Compound & Symmetry & Case & Theory & Result \\
\hline
AlSc$_2$YN$_4$ & C2/m, #12 & (010) biaxial strain, ε$_∥$ = +2%, ε$_⊥$ = 0 & MACE-MPA-0 (machine-learned potential) & E$_{strained}$ − E$_{unstrained}$ 12.40 meV/atom; average in-plane stress (tensile positive) 8.156 GPa \\
Be$_2$Cd$_3$Se$_4$Te & R3m, #160 & uniaxial strain ∥ [0001]: +3%, transverse dimensions constant & DFT (PBEsol) & E$_{strained}$ − E$_{unstrained}$ 7.751 meV/atom; uniaxial tensile stress (negative in compression) 3.293 GPa \\
C$_2$H$_6$Hg & P2$_1$/c, #14 & under +1.12% shear between [001] and [010] & r²SCAN+D3(BJ)-ATM & E$_{strained}$ − E$_{unstrained}$ 0.064 meV/atom; σ$_{shear}$ 0.071 GPa \\
NiCo$_5$Fe$_2$ & I4/mmm, #139 & -1% uniaxial deformation along [001] & DFT (PBEsol) & E$_{strained}$ − E$_{unstrained}$ 0.517 meV/atom; uniaxial tensile stress (negative in compression) -1.418 GPa \\
WAg$_2$Br$_6$ & R$\bar{3}$, #148 & (0001) in-plane biaxial strain of +1.5% & r²SCAN+rVV10 & E$_{strained}$ − E$_{unstrained}$ 1.731 meV/atom; average in-plane stress (tensile positive) 0.756 GPa \\
Sn4PbSe5 & I4/m & +1.2% uniaxial strain along [100] & SG4 & E$_{strained}$ − E$_{unstrained}$ 1.066 meV/atom; uniaxial tensile stress (negative in compression) 1.090 GPa \\
PbCa$_2$Cl$_6$ & P$\bar{3}$1m, #162 & (0001) in-plane biaxial strain of -0.75% & PET-OMAD-S+D3(BJ) (machine-learned potential) & E$_{strained}$ − E$_{unstrained}$ 0.436 meV/atom; average in-plane stress (tensile positive) -0.345 GPa \\
NaSrRhF6 & P312 & under biaxial strain of +0.8% in the (0001) plane & r2SCAN meta-GGA & E$_{strained}$ − E$_{unstrained}$ 0.272 meV/atom; average in-plane stress (tensile positive) 0.459 GPa \\
Zr6MoWN12 & Cm & +1.5% uniaxial strain along [010] & DFT (PBEsol) & E$_{strained}$ − E$_{unstrained}$ 2.645 meV/atom; uniaxial tensile stress (negative in compression) 4.787 GPa \\
Mg$_2$BaP$_2$O$_8$ & P$\bar{3}$, #147 & (0001) in-plane biaxial strain of -1% & SevenNet-0 (machine-learned potential) & E$_{strained}$ − E$_{unstrained}$ 1.069 meV/atom; average in-plane stress (tensile positive) -1.073 GPa \\
BaCo6As2 & P4/mmm & +2.4% biaxial strain in the (001) plane, other dimensions held & SevenNet-0 (machine-learned potential) & E$_{strained}$ − E$_{unstrained}$ 12.43 meV/atom; average in-plane stress (tensile positive) 4.915 GPa \\
CdHgSTe & R3m, #160 & (0001) in-plane biaxial strain of +1% & SG4 & E$_{strained}$ − E$_{unstrained}$ 1.234 meV/atom; average in-plane stress (tensile positive) 0.739 GPa \\
monoclinic Pt$_3$Si & - & (100) in-plane biaxial strain of -1% & PET-OMat-S (machine-learned potential) & E$_{strained}$ − E$_{unstrained}$ 2.528 meV/atom; average in-plane stress (tensile positive) -2.605 GPa \\
L12 CuAu$_3$ & - & (110) in-plane biaxial strain of +2% & r2SCAN meta-GGA & E$_{strained}$ − E$_{unstrained}$ 5.959 meV/atom; average in-plane stress (tensile positive) 3.412 GPa \\
Ni$_6$Pt$_2$LaCaB$_2$ & P6/mmm, #191 & (0001) biaxial strain, ε$_∥$ = +2%, ε$_⊥$ = 0 & PET-OMat-S (machine-learned potential) & E$_{strained}$ − E$_{unstrained}$ 10.85 meV/atom; average in-plane stress (tensile positive) 6.008 GPa \\
ordered Mg$_{0.25}$Zn$_{0.75}$O & Pm, #6 & +0.75% uniaxial deformation along [001] & DFT (PBEsol) & E$_{strained}$ − E$_{unstrained}$ 0.217 meV/atom; uniaxial tensile stress (negative in compression) 0.875 GPa \\